Simulation summary

When the C_Si[0] defect in V10Si6C (P-31m) (pure-element reservoirs, 34-atom supercell) is calculated with PBEsol, the formation energy is 2.17 eV. When the Vac_O[0] defect (site 7 of 8) in ordered AlTa0.5Nb0.5O4 (Cm) (pure-element reservoirs, 36-atom supercell) is calculated with r2SCAN+rVV10 (remark: doubtful: it includes the strain energy of another functional's geometry), the formation energy is 7.11 eV. When the Ti_Hf defect in HfZrSn (P31m) (1 of 9 replaced) is calculated with HSE06, the electronic density of states near the Fermi level (within about 0.4 eV) is 0.433 states/eV per atom. When the Hf_Zr defect in Zr2PdAl (P4/mmm) (1 of 16 replaced) is calculated with r2SCAN+rVV10, the substitutional energy is 0.14 eV. When the Hf_Zr defect in ZrAu2Al (Fm-3m) (1 of 8 replaced) is calculated with TM, the electronic density of states near the Fermi level (within about 0.4 eV) is 0.350 states/eV per atom. We ran r2SCAN+D3(BJ) on TiV2(10-10) surface (P6_3/mmc) (slab thickness = 8.7 Å) and found that its electronic density of states near the Fermi level (within about 0.2 eV) is 1.404 states/eV per atom. When SnGe2(100) surface (C2/m) (film thickness: 9.0 Å, termination: H) is calculated with PBEsol, the E_vac − E_CBM is 4.14 eV. When As substituting for S in InHS (P-1) (1 in 8) is calculated with r2SCAN+D4, the substitutional energy is 2.15 eV. We ran optB88-vdW on a (010) slab of MgLa2IrO6 (~8 Å thick, outermost O replaced by Se) and found that its vacuum work function is 4.72 eV. We ran MACE-MPA-0 (machine-learned potential) on the Vac_N[0] defect in CrNiN2 (I-42d) (pure-element reservoirs, 32-atom supercell) and found that its formation energy is 0.92 eV. We ran r²SCAN on the Cd_Al defect in pseudobrookite-type dialuminium titanium pentaoxide (1 of 12 replaced) and found that its substitutional energy is 7.91 eV. We ran HSE06 on the S_W[0] defect in a sheet of ordered W0.5Mo0.5S1.5Se0.5 (36-atom supercell) and found that its thickness excluding van der Waals radii is 3.415 angstrom, its average outward relaxation of the first-neighbor shell around the defect is 0.041 angstrom and its greatest distance moved by any host atom is 0.193 angstrom. When Nb8Pb (I4/mmm) is calculated with r2SCAN+rVV10, the mean atomic volume is 18.6 Å^3/atom. When the Vac_Si[0] defect (site 1 of 4) in ordered Sn0.0625Ge0.6875Si0.25 (P1) (pure-element reservoirs, 32-atom supercell) is calculated with r²SCAN, the formation energy is 2.76 eV. When Pt5Cu2Ga(100) surface (Pbam) (slab thickness = 13.4 Å) is calculated with BEEF-vdW, the vacuum work function is 5.12 eV. When the Fe_Co defect in CoSnF6 (R-3) (1 of 4 replaced) is calculated with mTASK, the total magnetic moment per cell is 13 μB and the highest spin moment of any atom is 3.837 μB.